Simulation summary

Within rSCAN, the (111) facet of NaTl-type LiCd (11.5 Å film) is found to have a density of states within about 0.2 eV of the Fermi level of 0.427 states/eV per atom.
Within r2SCAN meta-GGA, the (100) surface of ThCoSi3 (I4mm) (10.3 Å film) is found to have a density of states within about 0.2 eV of the Fermi level of 0.382 states/eV per atom.
alpha-ThSi2-type strontium disilicide was studied in PBE+D3, where its density of states within about 0.2 eV of the Fermi level equals 0.261 states/eV per atom.
The (11-20) facet of titanium monosulfide (TiS) (P-6m2) (8.2 Å film) was studied in r²SCAN+rVV10, where its density of states within about 0.2 eV of the Fermi level equals 0.679 states/eV per atom.
The (11-20) surface of CoCuSn (P63/mmc) (4.2 Å film) was studied in GGA-PBE, where its density of states within about 0.2 eV of the Fermi level equals 1.202 states/eV per atom.
Within vdW-DF2, the (10-11) facet of AgAl4 (R-3m) (10.0 Å film) (remark: doubtful) is found to have a density of states within about 0.2 eV of the Fermi level of 0.303 states/eV per atom.
Within GGA-PBE, the (100) surface of LaPt2GeSi (P4/nmm) (6.5 Å film) is found to have a density of states within about 0.2 eV of the Fermi level of 0.636 states/eV per atom.
Within r2SCAN meta-GGA, Pt2Mo-type VNi2 is found to have a density of states within about 0.2 eV of the Fermi level of 0.809 states/eV per atom and a mean Fermi velocity of 3.657 10⁵ m/s.